Calculated properties

orthorhombic Rb2LiFeMo3O12 [Pnma, orthorhombic]
functional: r2SCAN+U
volume: 16.0 A^3/atom